First-principles data

VAsCl, sheet, on the lattice of VAsBr / DFT (PBEsol) / DOS near E_F (about ±0.2 eV) 1.051 states/eV per atom / spin polarization near the Fermi level 99.32 % / maximum local spin moment 0.969 μB
Sc2YGaAs4 (Pmmm), at 5 GPa / DFT (PBEsol) / DOS near E_F (about ±0.2 eV) 0.215 states/eV per atom
AuO2 (Cmcm) / PBE+D3(BJ) / DOS near E_F (about ±0.2 eV) 0.773 states/eV per atom
Hg2F (P-3m1) / rVV10 / DOS near E_F (about ±0.2 eV) 0.249 states/eV per atom / ⟨v_F⟩ 10.16 10⁵ m/s
LaGa6 (Pm-3m) / DFT (PBEsol) (remark: doubtful: the average over energy may be far from the value at the Fermi level itself, and can even change the other way) / DOS near E_F (about ±0.2 eV) 1.830 states/eV per atom
ordered GaAs0.5Sb0.5 (P-4m2), at 2 GPa / DFT (PBEsol) / DOS near E_F (about ±0.2 eV) 0.387 states/eV per atom
Ni3Ag3In2 (R3m), at 3 GPa / r2SCAN meta-GGA / DOS near E_F (about ±0.2 eV) 0.577 states/eV per atom
Fe (Fd-3m) / PBE+rVV10L / DOS near E_F (about ±0.2 eV) 0.994 states/eV per atom / spin polarization near the Fermi level -38.08 % / maximum local spin moment 2.897 μB; vs lab value: Fe (γ (fcc)): ordered moment = 0.7 μB (for Fe, precipitates in fcc copper, 1.5-4.6 K, neutron diffraction)
TaAl (P4/mmm), +1% uniaxial strain along [001] / rSCAN (remark: doubtful) / DOS near E_F (about ±0.2 eV) 0.361 states/eV per atom
MoSi4C5 (P3m1), +3% uniaxial strain along [0001], other dimensions held / DFT (PBEsol) / DOS near E_F (about ±0.2 eV) 0.186 states/eV per atom / strain energy per atom 14.67 meV per atom / axial stress under uniaxial loading (tensile positive) 14.01 GPa
LuYZrTa (Pmm2), -2.25% biaxial strain in the (001) plane / DFT (PBEsol) / DOS near E_F (about ±0.2 eV) 1.095 states/eV per atom / ⟨v_F⟩ 2.479 10⁵ m/s / strain energy per atom 11.54 meV per atom / mean in-plane stress (negative in compression) -3.199 GPa
Ge3C (P-4m2), +1.2% biaxial strain in the (110) plane / DFT (PBEsol) / DOS near E_F (about ±0.2 eV) 0.086 states/eV per atom / strain energy per atom 2.614 meV per atom / mean in-plane stress (negative in compression) 2.151 GPa
TiN, -1% biaxial strain in the (110) plane / DFT (PBE) / DOS near E_F (about ±0.2 eV) 0.418 states/eV per atom / ⟨v_F⟩ 7.074 10⁵ m/s / strain energy per atom 3.715 meV per atom / mean in-plane stress (negative in compression) -6.047 GPa
Ta6GaPb (Pm-3), on the lattice of V6GaPb / WC / DOS near E_F (about ±0.2 eV) 1.185 states/eV per atom
La2PtAlSn2 (Imm2), +2.4% biaxial strain in the (001) plane, other dimensions held / DFT (PBE) / DOS near E_F (about ±0.2 eV) 0.707 states/eV per atom / strain energy per atom 13.32 meV per atom / mean in-plane stress (negative in compression) 3.151 GPa
In3Ni2 (P-3m1) / DFT (PBEsol) / DOS near E_F (about ±0.2 eV) 0.345 states/eV per atom
SbNbP2Cl2 (P-6m2), on the lattice of SbVP2Cl2 / DFT (PBE) / DOS near E_F (about ±0.2 eV) 0.615 states/eV per atom
ThAu2Al2 (P4/nmm) / TPSS / DOS near E_F (about ±0.2 eV) 0.401 states/eV per atom
hexagonal Ni2In / DFT (PBEsol) / DOS near E_F (about ±0.2 eV) 0.668 states/eV per atom
AuSn4 (Ccce) / DFT (PBEsol) / DOS near E_F (about ±0.2 eV) 0.409 states/eV per atom
HfZrBi2Br2, sheet, +0.5% biaxial strain in its plane / WC / DOS near E_F (about ±0.2 eV) 0.509 states/eV per atom
LaAgPb5 (P4/mmm), +1.5% biaxial strain in the (001) plane / PBEsol+SOC / DOS near E_F (about ±0.2 eV) 0.428 states/eV per atom
WTe2, two-dimensional structure, +2% biaxial strain in its plane / DFT (PBEsol) / DOS near E_F (about ±0.2 eV) 0.150 states/eV per atom / strain energy per atom 11.77 meV per atom / average in-plane stress (tensile positive) 2.545 N/m
rock-salt InTe, at 2 GPa / AM05 / DOS near E_F (about ±0.2 eV) 0.435 states/eV per atom